In_Hf in HfO₂ (hafnia) (Pca2₁) (charge +1, spin 1, about C1 symmetry, nucleus: Hf with 7 O at 2.04 to 2.21 Å, 2.18 Å from the atom with the most spin) was studied in HSE06 (remark: a lower, rearranged state exists; the electron may be partly the host's own; the isotropic part lacks core polarization), where its isotropic hyperfine coupling constant of ¹⁷⁷Hf equals -9.81 MHz and its ¹⁷⁷Hf dipolar HFC A_dip (A∥ = A_iso + 2A_dip) equals -0.35 MHz.